Formula & Space group & Method & Result \\
\hline
Cr1 Li3 Np2 Se6 & C2/m, #12 & r2SCAN shifted to the HSE06 gap & n_b(589 nm) 1.83; refractive index at 589 nm nearly normal to the bc plane 2.53; principal index of refraction at λ = 589 nm with vibration direction 6° from c 2.49 \\
SrNiSi2O6 & C2/c & r2SCAN+U shifted to the HSE06 gap & principal index of refraction at λ = 589 nm with vibration direction 33° from c 1.72; n_b(589 nm) 1.74; RI at 589 nm (vibration direction 47° from a) 1.75 \\
Fe1 H5 N1 O10 P3 & C2/c, #15 & r2SCAN+U shifted to the HSE06 gap & a-axis refractive index at 589 nm 1.59; n_b(589 nm) 1.62; RI (λ = 589 nm, ⊥ ab plane) 1.65 \\
Br3 Ca2 Cl4 Rb3 & Immm, #71 & r2SCAN+rVV10 shifted to the HSE06 gap & a-axis refractive index at 589 nm 1.65; n_b(589 nm) 1.66; refractive index n_c at 589 nm 1.66 \\